Relaxed structures from a DFT study of Sr on Zr's site in HfZrO4 (P-1)

They can include metastable forms and reference structures, such as a clean host or a free molecule. Learned potentials proposed many of the starting structures, and made any amorphous part.

A periodic cell (Hf12O48SrZr11, charge -2), relaxed in r2SCAN with forces of up to 0.12 eV/Å left:
72
Lattice="-6.0065 5.1987 -5.2178 -6.0416 -5.2094 -5.2139 -3.3502 0.0228 10.493" pbc="T T T"
O -8.273 -0.912 -7.068
Sr -10.254 0.131 -6.688
Hf -7.328 -2.425 -6.297
Hf -7.35 2.829 -6.273
O -9.056 1.943 -5.971
O -6.256 -3.964 -5.136
O -11.041 -1.428 -5.148
O -6.268 1.261 -5.095
O -11.49 1.356 -4.954
O -8.118 -1.764 -4.39
O -8.065 3.481 -4.337
Hf -9.855 -2.82 -4.096
Hf -9.804 2.394 -4.126
Zr -6.91 -0.251 -3.675
Zr -12.054 -0.224 -3.662
O -8.656 0.846 -3.418
O -5.454 3.701 -2.759
O -5.284 -1.351 -2.702
O -5.973 -3.756 -2.591
O -10.449 -1.358 -2.648
O -5.84 1.286 -2.458
O -10.946 1.343 -2.424
O -7.629 -0.889 -1.765
O -2.464 -0.805 -1.77
O -12.766 -0.858 -1.727
O -7.615 4.367 -1.712
Zr -14.508 0.228 -1.475
Zr -9.373 0.211 -1.483
Zr -4.241 0.216 -1.493
Hf -6.44 -2.417 -1.071
Hf -6.477 2.796 -1.047
O -8.212 -3.436 -0.795
O -8.184 1.736 -0.778
O -3.069 1.779 -0.807
O -10.042 -1.278 -0.069
O -4.894 -1.266 -0.086
O -5.378 1.238 0.139
O -10.481 1.292 0.139
O -7.224 -1.724 0.829
O -12.358 -1.774 0.866
O -7.286 3.491 0.852
Hf -8.928 -2.807 1.119
Hf -8.947 2.399 1.134
Zr -6.035 -0.227 1.545
Zr -0.872 -0.205 1.546
Zr -11.156 -0.221 1.553
O -12.837 0.893 1.638
O -7.801 -4.345 1.815
O -2.665 0.835 1.796
O -7.756 0.889 1.818
O -9.408 -1.357 2.509
O -4.45 -1.354 2.529
O -9.564 3.874 2.533
O -10.093 -3.827 2.754
O -10.054 1.388 2.773
O -4.949 1.377 2.755
O -6.726 -0.831 3.486
Zr -8.498 0.217 3.733
Zr -3.345 0.233 3.728
Hf -5.582 -2.379 4.169
Hf -5.573 2.818 4.18
O -7.342 -3.388 4.382
O -7.302 1.756 4.435
O -4.014 -1.265 5.137
O -9.136 -1.266 5.179
O -9.095 3.945 5.153
O -4.482 1.289 5.363
O -6.324 -1.72 6.072
Hf -8.05 -2.824 6.36
Hf -8.058 2.381 6.353
Zr -5.143 -0.201 6.778
O -6.88 0.881 7.055

A periodic cell (Hf12O48SrZr11), relaxed in r2SCAN with forces of up to 0.44 eV/Å left:
72
Lattice="-6.0065 5.1987 -5.2178 -6.0416 -5.2094 -5.2139 -3.3502 0.0228 10.493" pbc="T T T"
O -9.189 2.091 -7.411
O -8.157 -0.83 -6.973
Sr -10.239 0.042 -6.63
Hf -7.343 -2.452 -6.235
O -6.259 -3.968 -5.09
O -11.07 -1.464 -5.12
O -6.301 1.267 -5.125
O -11.356 1.36 -4.961
O -8.191 3.284 -4.571
O -8.123 -1.796 -4.342
Hf -9.87 -2.83 -4.078
Hf -4.731 -2.763 -4.028
Hf -9.935 2.444 -3.946
Zr -6.958 -0.223 -3.681
Zr -12.051 -0.25 -3.639
O -8.734 0.834 -3.487
O -5.47 3.741 -2.777
O -5.347 -1.296 -2.67
O -5.96 -3.806 -2.584
O -10.468 -1.36 -2.626
O -5.859 1.308 -2.474
O -10.972 1.353 -2.363
O -12.803 -0.925 -1.758
O -7.657 -0.894 -1.769
O -7.703 4.257 -1.835
O -2.439 -0.741 -1.722
Zr -9.38 0.191 -1.469
Zr -4.249 0.231 -1.473
Zr -14.487 0.246 -1.429
Hf -6.433 -2.416 -1.083
Hf -6.496 2.791 -1.06
O -8.151 -3.517 -0.769
O -8.184 1.711 -0.774
O -3.1 1.825 -0.803
O -10.011 -1.309 -0.056
O -4.842 -1.316 -0.078
O -5.393 1.21 0.136
O -10.465 1.253 0.189
O -7.196 -1.722 0.798
O -7.334 3.568 0.793
O -12.401 -1.626 0.901
Hf -8.876 -2.834 1.123
Hf -8.925 2.398 1.122
Zr -0.948 -0.261 1.496
Zr -10.981 -0.293 1.607
Zr -6.058 -0.217 1.553
O -2.711 0.763 1.763
O -7.722 -4.279 1.911
O -7.709 0.925 1.86
O -12.6 1.125 1.946
O -9.365 -1.357 2.495
O -9.573 3.871 2.534
O -4.486 -1.347 2.59
O -10.052 -3.818 2.79
O -9.971 1.367 2.772
O -4.942 1.368 2.793
O -6.767 -0.905 3.471
Zr -8.467 0.206 3.785
Zr -3.353 0.222 3.751
Hf -10.643 2.873 4.073
Hf -5.573 2.821 4.213
Hf -5.613 -2.38 4.261
O -7.269 1.725 4.508
O -7.266 -3.528 4.618
O -9.154 3.926 5.123
O -9.123 -1.293 5.227
O -4.038 -1.267 5.161
O -4.46 1.307 5.397
O -6.379 -1.616 6.073
Hf -8.075 2.388 6.365
Zr -5.154 -0.156 6.797
O -6.867 0.949 7.107

A periodic cell (Hf12O48SrZr11, charge +2), relaxed in r2SCAN with forces of up to 0.35 eV/Å left:
72
Lattice="-6.0065 5.1987 -5.2178 -6.0416 -5.2094 -5.2139 -3.3502 0.0228 10.493" pbc="T T T"
O -9.105 2.077 -7.055
O -8.228 -0.82 -7.039
Sr -10.301 0.015 -6.655
Hf -7.387 -2.45 -6.301
O -6.315 -3.958 -5.155
O -11.08 -1.483 -5.125
O -6.271 1.28 -5.114
O -11.357 1.356 -4.974
O -8.184 3.314 -4.591
O -8.15 -1.78 -4.405
Hf -9.88 -2.833 -4.08
Hf -4.886 -2.757 -4.133
Hf -9.933 2.449 -3.962
Zr -6.983 -0.218 -3.691
Zr -12.047 -0.249 -3.641
O -8.723 0.853 -3.501
O -5.493 3.712 -2.768
O -5.354 -1.329 -2.693
O -5.936 -3.824 -2.64
O -10.461 -1.362 -2.635
O -5.851 1.277 -2.473
O -10.959 1.34 -2.366
O -7.72 4.237 -1.853
O -12.818 -0.957 -1.785
O -7.674 -0.923 -1.807
O -2.469 -0.838 -1.79
Zr -9.376 0.179 -1.473
Zr -4.299 0.199 -1.488
Zr -14.471 0.247 -1.444
Hf -6.436 -2.426 -1.091
Hf -6.51 2.775 -1.064
O -8.128 -3.546 -0.76
O -8.182 1.683 -0.755
O -3.098 1.764 -0.836
O -10.02 -1.299 -0.053
O -4.848 -1.322 -0.088
O -5.393 1.198 0.126
O -10.473 1.272 0.208
O -7.216 -1.686 0.764
O -7.355 3.606 0.766
O -12.419 -1.574 0.904
Hf -8.871 -2.828 1.111
Hf -8.903 2.398 1.131
Zr -0.965 -0.27 1.502
Zr -6.039 -0.218 1.546
Zr -10.965 -0.266 1.589
O -2.704 0.779 1.765
O -7.674 0.941 1.887
O -7.686 -4.219 1.955
O -12.483 1.553 2.167
O -9.408 -1.349 2.485
O -9.549 3.882 2.546
O -4.491 -1.354 2.584
O -10.067 -3.84 2.762
O -9.935 1.369 2.789
O -4.944 1.359 2.788
O -6.799 -0.98 3.481
Zr -3.357 0.214 3.742
Zr -8.439 0.216 3.783
Hf -10.513 2.863 4.136
Hf -5.561 2.824 4.199
Hf -5.596 -2.426 4.256
O -7.242 1.71 4.534
O -7.21 -3.636 4.75
O -9.167 -1.288 5.185
O -4.073 -1.283 5.17
O -9.105 3.952 5.157
O -4.444 1.309 5.383
O -6.451 -1.601 6.074
Hf -8.048 2.389 6.387
Zr -5.111 -0.15 6.778
O -6.837 0.935 7.103

A periodic cell (Hf12O48SrZr11, charge +1, atomic moments summing to 0.9 μB), relaxed in r2SCAN with forces of up to 0.94 eV/Å left:
72
Lattice="-6.0065 5.1987 -5.2178 -6.0416 -5.2094 -5.2139 -3.3502 0.0228 10.493" pbc="T T T"
O -9.106 2.063 -7.112
O -8.229 -0.83 -7.029
Sr -10.298 0.016 -6.643
Hf -7.383 -2.444 -6.289
O -6.3 -3.957 -5.139
O -11.077 -1.478 -5.124
O -6.274 1.276 -5.115
O -11.356 1.358 -4.965
O -8.181 3.306 -4.58
O -8.141 -1.783 -4.387
Hf -9.876 -2.835 -4.082
Hf -4.847 -2.749 -4.121
Hf -9.931 2.445 -3.957
Zr -6.979 -0.221 -3.688
Zr -12.052 -0.251 -3.643
O -8.724 0.852 -3.484
O -5.487 3.72 -2.774
O -5.348 -1.317 -2.689
O -5.938 -3.812 -2.628
O -10.465 -1.359 -2.634
O -5.856 1.29 -2.472
O -10.963 1.35 -2.362
O -12.812 -0.94 -1.777
O -7.666 -0.914 -1.795
O -2.454 -0.815 -1.768
O -7.715 4.242 -1.848
Zr -9.379 0.185 -1.47
Zr -4.282 0.217 -1.483
Zr -14.48 0.249 -1.445
Hf -6.437 -2.42 -1.088
Hf -6.508 2.78 -1.06
O -8.135 -3.536 -0.764
O -8.182 1.691 -0.758
O -3.096 1.775 -0.817
O -10.015 -1.303 -0.058
O -4.848 -1.32 -0.088
O -5.394 1.202 0.132
O -10.472 1.264 0.204
O -7.212 -1.702 0.771
O -7.349 3.592 0.774
O -12.406 -1.596 0.898
Hf -8.877 -2.831 1.113
Hf -8.909 2.397 1.127
Zr -0.962 -0.269 1.498
Zr -6.051 -0.225 1.545
Zr -10.974 -0.277 1.598
O -2.704 0.777 1.77
O -7.696 -4.237 1.94
O -7.691 0.932 1.874
O -12.504 1.427 2.113
O -9.4 -1.353 2.489
O -9.553 3.88 2.54
O -4.487 -1.35 2.584
O -10.063 -3.832 2.768
O -9.947 1.37 2.785
O -4.943 1.364 2.788
O -6.785 -0.956 3.463
Zr -3.357 0.22 3.746
Zr -8.437 0.213 3.778
Hf -10.537 2.863 4.127
Hf -5.566 2.827 4.202
Hf -5.605 -2.402 4.262
O -7.252 1.721 4.52
O -7.223 -3.609 4.713
O -9.112 3.952 5.149
O -9.159 -1.287 5.188
O -4.06 -1.28 5.165
O -4.452 1.306 5.385
O -6.43 -1.609 6.07
Hf -8.047 2.385 6.382
Zr -5.14 -0.162 6.774
O -6.848 0.939 7.112

A periodic cell (Hf24O96SrZr23, charge -2), relaxed in r2SCAN with forces of up to 0.12 eV/Å left:
144
Lattice="4.2063 -10.4216 -5.2528 -4.2767 -10.3946 5.2606 -6.9153 -0.0147 -10.4522" pbc="T T T"
Zr -3.588 -10.646 -14.172
O -2.649 -8.977 -13.092
O -4.295 -6.112 -12.258
O -4.331 -11.286 -12.23
Sr -0.915 -10.291 -11.961
Hf -3.107 -7.64 -11.556
Hf -3.182 -12.839 -11.534
O -4.899 -13.895 -11.255
O -4.87 -8.67 -11.267
O -6.739 -16.908 -10.555
O -6.732 -11.702 -10.554
O -6.703 -6.499 -10.557
O -6.679 -1.299 -10.587
O -1.706 -11.861 -10.422
O -2.143 -9.056 -10.226
O -3.926 -17.356 -9.658
O -3.915 -6.93 -9.651
O -3.998 -12.13 -9.64
Hf -5.651 -18.466 -9.367
Hf -5.603 -8.034 -9.363
Hf -0.457 -8.025 -9.399
Hf -5.603 -2.855 -9.366
Hf -5.646 -13.24 -9.346
Zr -7.846 -15.864 -8.906
Zr -2.73 -15.862 -8.939
Zr -7.841 -10.642 -8.915
Zr -2.713 -10.645 -8.934
Zr -7.822 -5.444 -8.911
Zr -2.691 -5.443 -8.946
O -4.46 -14.744 -8.658
O 0.687 -9.566 -8.693
O -4.425 -4.352 -8.654
O -4.462 -9.55 -8.647
O -1.097 -6.568 -7.963
O -6.374 -1.511 -8.005
O -6.232 -16.952 -7.935
O -6.272 -11.777 -7.932
O -1.103 -11.772 -7.924
O -6.243 -6.593 -7.94
O -6.77 -14.264 -7.7
O -1.616 -14.255 -7.735
O -6.763 -9.07 -7.709
O -1.593 -9.073 -7.692
O -6.74 -3.929 -7.687
O -3.398 -16.428 -6.993
O -8.567 -11.283 -6.988
O -3.427 -11.289 -7.011
O 1.717 -11.294 -7.048
O -8.543 -6.077 -6.998
O -3.403 -6.095 -7.018
Zr -0.021 -10.199 -6.753
Zr -5.169 -15.393 -6.732
Zr -5.162 -10.188 -6.732
Zr -5.142 -4.999 -6.725
Hf -2.275 -17.994 -6.291
Hf -7.4 -12.804 -6.283
Hf -2.243 -12.797 -6.313
Hf -7.381 -7.604 -6.295
Hf -2.229 -7.607 -6.318
O 1.171 -8.671 -6.057
O -9.139 -8.617 -6.085
O -3.975 -18.875 -5.974
O -9.121 -13.887 -6.023
O -3.97 -13.861 -6.036
O -3.941 -8.681 -6.03
O -3.953 -3.464 -6.029
O -5.846 -16.864 -5.311
O -0.673 -16.886 -5.333
O -5.826 -11.693 -5.329
O -0.668 -11.689 -5.334
O -5.792 -6.507 -5.328
O -0.659 -6.504 -5.347
O -6.297 -14.328 -5.091
O -1.158 -14.333 -5.118
O -6.257 -9.124 -5.12
O -1.138 -9.137 -5.101
O -6.278 -3.985 -5.093
O -1.105 -3.963 -5.105
O -8.154 -12.184 -4.391
O -2.973 -12.159 -4.418
O 2.115 -12.156 -4.447
O -2.979 -6.956 -4.412
O 2.149 -6.971 -4.429
O -2.983 -1.758 -4.418
O -2.976 -17.33 -4.34
Hf -4.706 -13.226 -4.128
Hf 0.413 -13.224 -4.148
Hf -4.71 -8.025 -4.129
Hf 0.427 -8.034 -4.142
Hf -4.718 -2.817 -4.122
Zr -1.806 -15.825 -3.693
Zr -6.951 -10.637 -3.697
Zr -1.802 -10.634 -3.696
Zr -1.793 -5.441 -3.702
O -8.633 -9.523 -3.617
O 1.548 -9.578 -3.457
O -3.542 -14.732 -3.409
O 1.565 -14.75 -3.442
O -3.521 -9.53 -3.426
O -3.518 -4.35 -3.427
O -0.236 -16.979 -2.719
O -5.187 -11.782 -2.743
O -0.223 -11.776 -2.721
O -0.208 -6.573 -2.728
O -5.328 -6.546 -2.722
O -0.766 -19.464 -2.519
O -5.858 -14.265 -2.475
O -0.724 -14.255 -2.486
O -0.72 -9.051 -2.485
O -5.83 -9.029 -2.493
O -0.692 -3.855 -2.491
O -2.527 -16.466 -1.753
O -7.408 -11.31 -1.83
O -2.509 -11.264 -1.764
O -2.507 -6.079 -1.775
Zr -4.27 -15.399 -1.498
Zr 0.845 -15.403 -1.51
Zr -4.28 -10.198 -1.519
Zr 0.868 -10.19 -1.51
Zr -4.245 -4.981 -1.509
Zr 0.891 -5.002 -1.523
Hf -1.379 -18.009 -1.081
Hf -6.466 -12.818 -1.061
Hf -1.369 -12.798 -1.073
Hf -1.354 -7.601 -1.072
Hf -1.33 -2.386 -1.083
O -3.091 -13.861 -0.791
O -3.076 -8.663 -0.798
O -3.051 -3.462 -0.801
O -4.912 -11.697 -0.079
O -0.306 -19.554 0.071
O -0.296 -14.344 0.129
O -5.39 -9.131 0.129
O -0.267 -9.132 0.127
O -0.251 -3.933 0.121
O -2.112 -12.164 0.841
O -2.097 -6.959 0.835
Hf -3.833 -13.229 1.119
Hf -3.826 -8.02 1.103
Zr -6.066 -10.631 1.533
O -2.671 -14.75 1.815
O -2.671 -9.553 1.79
O -4.476 -11.762 2.519
Zr -3.385 -10.172 3.727

A periodic cell (Hf24O96SrZr23), relaxed in r2SCAN with forces of up to 0.14 eV/Å left:
144
Lattice="4.2063 -10.4216 -5.2528 -4.2767 -10.3946 5.2606 -6.9153 -0.0147 -10.4522" pbc="T T T"
Zr -3.607 -10.639 -14.174
O -2.59 -8.982 -13.08
O -4.345 -11.3 -12.252
O -4.32 -6.116 -12.258
Sr -0.887 -10.362 -11.905
Hf -3.116 -7.629 -11.567
Hf -3.212 -12.842 -11.54
O -4.908 -13.93 -11.252
O -4.838 -8.695 -11.247
O -6.739 -16.923 -10.562
O -6.744 -11.704 -10.562
O -6.709 -6.497 -10.555
O -6.69 -1.284 -10.58
O -1.737 -11.875 -10.404
O -2.019 -9.039 -10.241
O -3.973 -17.256 -9.712
O -4.033 -12.108 -9.658
O -3.898 -6.926 -9.653
Hf -5.67 -13.233 -9.353
Hf -5.604 -8.026 -9.36
Hf -5.624 -2.828 -9.359
Hf -5.668 -18.363 -9.311
Hf -0.589 -7.966 -9.232
Zr -2.752 -15.825 -8.952
Zr -7.887 -15.836 -8.915
Zr -2.732 -10.668 -8.925
Zr -7.855 -10.64 -8.923
Zr -7.832 -5.453 -8.921
Zr -2.733 -5.41 -8.942
O 0.618 -9.572 -8.797
O -4.468 -14.713 -8.64
O -4.436 -9.522 -8.636
O -4.427 -4.31 -8.643
O -6.356 -1.474 -7.987
O -6.287 -16.885 -7.937
O -6.283 -11.756 -7.935
O -1.113 -11.765 -7.924
O -6.244 -6.577 -7.941
O -1.146 -6.553 -7.917
O -6.79 -14.232 -7.703
O -1.614 -14.25 -7.743
O -6.759 -9.062 -7.712
O -1.614 -9.054 -7.662
O -6.757 -3.918 -7.695
O -4.104 -18.722 -7.463
O 1.698 -11.275 -7.067
O -3.385 -16.38 -6.974
O -8.592 -11.305 -7.014
O -3.434 -11.301 -7.021
O -8.597 -6.154 -7.047
O -3.422 -6.075 -7.006
Zr -0.033 -10.214 -6.752
Zr -5.183 -15.374 -6.732
Zr -5.17 -10.192 -6.75
Zr -5.168 -5.001 -6.722
Hf -7.414 -12.786 -6.288
Hf -2.242 -12.805 -6.314
Hf -7.393 -7.608 -6.284
Hf -2.258 -7.591 -6.275
O 1.161 -8.686 -6.069
O -9.11 -13.876 -5.983
O -3.977 -13.856 -6.043
O -3.949 -8.685 -6.027
O -3.98 -3.435 -6.04
O -9.061 -8.746 -5.9
O -0.731 -16.918 -5.389
O -5.813 -16.897 -5.313
O -5.799 -11.732 -5.337
O -0.67 -11.695 -5.342
O -5.808 -6.527 -5.329
O -0.665 -6.488 -5.337
O -1.17 -14.37 -5.125
O -6.311 -14.335 -5.091
O -6.249 -9.168 -5.113
O -1.14 -9.14 -5.096
O -6.287 -3.987 -5.103
O -1.11 -3.952 -5.093
O -3.112 -17.511 -4.595
O 2.098 -12.147 -4.456
O 2.117 -6.934 -4.47
O -2.952 -12.199 -4.41
O -8.183 -12.051 -4.367
O -2.982 -6.955 -4.398
O -2.988 -1.77 -4.405
Hf -4.679 -13.265 -4.147
Hf 0.397 -13.243 -4.148
Hf -4.691 -8.043 -4.15
Hf 0.416 -8.03 -4.144
Hf -4.725 -2.82 -4.116
Zr -1.87 -15.908 -3.765
Zr -6.773 -10.716 -3.681
Zr -1.791 -10.645 -3.699
Zr -1.785 -5.431 -3.689
O -3.58 -14.826 -3.462
O 1.565 -14.744 -3.438
O -3.504 -9.552 -3.44
O 1.56 -9.546 -3.444
O -3.529 -4.361 -3.435
O -8.391 -9.283 -3.331
O -0.28 -16.993 -2.763
O -5.165 -11.791 -2.782
O -0.217 -11.802 -2.722
O -5.349 -6.56 -2.736
O -0.211 -6.572 -2.719
O -0.779 -19.473 -2.528
O -5.846 -14.264 -2.466
O -0.772 -14.304 -2.517
O -5.756 -9.056 -2.523
O -0.72 -9.061 -2.482
O -0.707 -3.852 -2.482
O -2.6 -16.563 -1.866
O -2.504 -11.285 -1.774
O -7.311 -11.24 -1.771
O -2.522 -6.086 -1.78
Zr -4.271 -15.393 -1.483
Zr 0.822 -15.413 -1.538
Zr -4.246 -10.222 -1.507
Zr 0.864 -10.189 -1.508
Zr -4.235 -4.965 -1.518
Zr 0.881 -4.984 -1.506
Hf -6.424 -7.558 -1.209
Hf -1.394 -18.028 -1.088
Hf -1.364 -12.815 -1.089
Hf -1.354 -7.601 -1.076
Hf -1.343 -2.369 -1.086
Hf -6.478 -12.845 -1.026
O -3.087 -13.889 -0.798
O -3.074 -8.687 -0.793
O -3.062 -3.454 -0.809
O -4.914 -11.701 -0.076
O -0.303 -19.529 0.088
O -0.312 -14.348 0.113
O -5.441 -9.128 0.08
O -0.258 -9.123 0.127
O -0.254 -3.919 0.124
O -2.129 -12.149 0.819
O -2.134 -6.941 0.8
Hf -3.842 -13.205 1.129
Hf -3.838 -8.034 1.081
Zr -6.084 -10.619 1.52
O -2.684 -14.723 1.838
O -2.658 -9.504 1.834
O -4.49 -11.752 2.522
Zr -3.389 -10.168 3.743

A periodic cell (Hf12O48SrZr11), relaxed in HSE06 with forces of up to 0.45 eV/Å left:
72
Lattice="-6.0065 5.1987 -5.2178 -6.0416 -5.2094 -5.2139 -3.3502 0.0228 10.493" pbc="T T T"
O -9.193 2.064 -7.409
O -8.18 -0.84 -7.001
Sr -10.251 0.037 -6.638
Hf -7.347 -2.449 -6.245
O -6.262 -3.977 -5.095
O -11.075 -1.457 -5.113
O -6.299 1.255 -5.122
O -11.346 1.352 -4.95
O -8.183 3.298 -4.568
O -8.117 -1.781 -4.351
Hf -9.866 -2.829 -4.072
Hf -4.736 -2.766 -4.034
Hf -9.927 2.451 -3.94
Zr -6.958 -0.222 -3.675
Zr -12.055 -0.252 -3.629
O -8.717 0.842 -3.473
O -5.488 3.744 -2.779
O -5.356 -1.29 -2.674
O -5.962 -3.815 -2.595
O -10.48 -1.348 -2.622
O -5.847 1.3 -2.472
O -10.956 1.347 -2.359
O -7.72 4.249 -1.85
O -12.821 -0.93 -1.77
O -7.672 -0.9 -1.784
O -2.445 -0.733 -1.734
Zr -9.377 0.187 -1.472
Zr -4.243 0.23 -1.478
Zr -14.486 0.249 -1.433
Hf -6.429 -2.416 -1.086
Hf -6.502 2.787 -1.059
O -8.15 -3.533 -0.762
O -8.186 1.694 -0.768
O -3.107 1.815 -0.795
O -10.012 -1.302 -0.057
O -4.841 -1.311 -0.085
O -5.385 1.201 0.142
O -10.46 1.245 0.19
O -7.193 -1.709 0.791
O -7.335 3.583 0.785
O -12.397 -1.618 0.894
Hf -8.874 -2.838 1.128
Hf -8.922 2.397 1.123
Zr -0.949 -0.256 1.502
Zr -10.982 -0.293 1.603
Zr -6.059 -0.215 1.556
O -2.694 0.766 1.778
O -7.704 -4.274 1.929
O -7.691 0.93 1.873
O -12.587 1.14 1.97
O -9.378 -1.341 2.486
O -9.582 3.88 2.531
O -4.498 -1.336 2.588
O -10.037 -3.827 2.788
O -9.965 1.36 2.772
O -4.927 1.36 2.796
O -6.782 -0.907 3.459
Zr -3.351 0.219 3.748
Zr -8.467 0.208 3.777
Hf -10.647 2.876 4.075
Hf -5.574 2.824 4.215
Hf -5.616 -2.377 4.262
O -7.272 1.711 4.514
O -7.269 -3.539 4.621
O -9.156 3.937 5.122
O -9.128 -1.283 5.22
O -4.04 -1.258 5.158
O -4.457 1.297 5.401
O -6.376 -1.607 6.075
Hf -8.075 2.383 6.368
Zr -5.154 -0.154 6.802
O -6.853 0.951 7.119

A periodic cell (Hf12O48SrZr11, charge -2), relaxed in HSE06 with forces of up to 0.20 eV/Å left:
72
Lattice="-6.0065 5.1987 -5.2178 -6.0416 -5.2094 -5.2139 -3.3502 0.0228 10.493" pbc="T T T"
O -8.283 -0.917 -7.088
Sr -10.257 0.127 -6.684
Hf -7.333 -2.42 -6.302
Hf -7.351 2.832 -6.276
O -9.053 1.933 -5.964
O -6.257 -3.975 -5.138
O -11.046 -1.423 -5.143
O -6.263 1.25 -5.094
O -11.485 1.348 -4.949
O -8.114 -1.752 -4.395
O -8.06 3.495 -4.344
Hf -9.855 -2.818 -4.097
Hf -9.8 2.394 -4.123
Zr -12.055 -0.224 -3.664
Zr -6.912 -0.249 -3.675
O -8.64 0.848 -3.401
O -5.469 3.71 -2.765
O -5.297 -1.34 -2.704
O -5.968 -3.764 -2.595
O -10.461 -1.347 -2.647
O -5.828 1.276 -2.456
O -10.933 1.332 -2.421
O -7.642 -0.89 -1.782
O -2.477 -0.805 -1.784
O -12.78 -0.859 -1.744
O -7.631 4.366 -1.726
Zr -14.506 0.228 -1.477
Zr -9.37 0.21 -1.484
Zr -4.24 0.212 -1.496
Hf -6.44 -2.417 -1.071
Hf -6.478 2.801 -1.047
O -8.215 -3.447 -0.792
O -8.185 1.723 -0.774
O -3.073 1.765 -0.804
O -10.044 -1.266 -0.069
O -4.895 -1.257 -0.089
O -5.375 1.227 0.141
O -10.477 1.282 0.143
O -7.219 -1.709 0.823
O -12.357 -1.762 0.86
O -7.285 3.501 0.851
Hf -8.924 -2.806 1.12
Hf -8.947 2.397 1.133
Zr -6.035 -0.226 1.545
Zr -0.877 -0.204 1.549
Zr -11.163 -0.22 1.557
O -12.826 0.893 1.649
O -7.786 -4.343 1.832
O -2.654 0.836 1.812
O -7.74 0.891 1.836
O -9.416 -1.346 2.508
O -4.461 -1.343 2.529
O -9.575 3.886 2.529
O -10.081 -3.838 2.756
O -10.041 1.376 2.776
O -4.937 1.364 2.758
O -6.735 -0.832 3.47
Zr -8.495 0.212 3.731
Zr -3.342 0.231 3.728
Hf -5.582 -2.379 4.171
Hf -5.574 2.82 4.183
O -7.347 -3.398 4.384
O -7.306 1.742 4.439
O -4.017 -1.253 5.135
O -9.098 3.955 5.148
O -9.139 -1.26 5.177
O -4.479 1.281 5.367
O -6.32 -1.708 6.07
Hf -8.05 -2.826 6.359
Hf -8.058 2.381 6.354
Zr -5.145 -0.199 6.781
O -6.867 0.885 7.071

A periodic cell (Hf12O48SrZr11, charge -1, net moment 1 μB), relaxed in HSE06 with forces of up to 0.34 eV/Å left:
72
Lattice="-6.0065 5.1987 -5.2178 -6.0416 -5.2094 -5.2139 -3.3502 0.0228 10.493" pbc="T T T"
Sr -10.179 0.091 -6.679
Hf -7.354 2.85 -6.277
Hf -7.318 -2.544 -6.201
O -9.057 1.945 -5.978
O -6.256 -3.987 -5.114
O -11.042 -1.421 -5.148
O -6.264 1.251 -5.099
O -11.473 1.331 -4.97
O -8.136 -1.75 -4.404
O -8.062 3.493 -4.337
Hf -9.88 -2.823 -4.081
Hf -9.806 2.4 -4.129
Zr -6.906 -0.252 -3.674
Zr -12.047 -0.22 -3.67
O -8.641 0.841 -3.424
O -10.466 -1.354 -2.654
O -5.293 -1.345 -2.697
O -5.445 3.708 -2.744
O -5.929 -3.787 -2.574
O -5.837 1.272 -2.461
O -10.933 1.339 -2.44
O -7.641 -0.907 -1.795
O -2.476 -0.779 -1.769
O -12.767 -0.849 -1.733
O -7.639 4.354 -1.727
Zr -14.49 0.211 -1.479
Zr -9.353 0.213 -1.517
Zr -4.264 0.2 -1.499
Hf -6.438 -2.44 -1.071
Hf -6.476 2.794 -1.043
O -8.222 -3.465 -0.779
O -8.184 1.719 -0.774
O -3.102 1.804 -0.827
O -10.036 -1.261 -0.093
O -4.925 -1.265 -0.083
O -5.379 1.223 0.143
O -10.481 1.304 0.103
O -7.268 -1.709 0.839
O -12.341 -1.755 0.881
O -7.276 3.496 0.858
Hf -8.937 -2.844 1.095
Hf -8.946 2.421 1.127
Zr -11.157 -0.147 1.421
Zr -6.065 -0.225 1.547
Zr -0.871 -0.222 1.578
O -12.829 0.866 1.644
O -7.788 -4.347 1.826
O -2.647 0.843 1.809
O -7.774 0.886 1.843
O -9.55 -1.291 2.52
O -4.487 -1.334 2.525
O -9.573 3.906 2.53
O -10.069 -3.826 2.762
O -10.056 1.41 2.752
O -4.954 1.357 2.758
O -11.397 -0.84 3.409
O -6.787 -0.839 3.468
Zr -3.356 0.217 3.715
Zr -8.513 0.259 3.755
Hf -5.6 -2.369 4.151
Hf -5.571 2.817 4.175
O -7.356 -3.398 4.392
O -7.309 1.759 4.443
O -4.029 -1.252 5.127
O -9.135 -1.276 5.189
O -9.094 3.956 5.16
O -4.489 1.279 5.364
O -6.31 -1.725 6.082
Hf -8.04 -2.816 6.376
Hf -8.056 2.384 6.361
Zr -5.153 -0.199 6.784
O -6.877 0.876 7.067
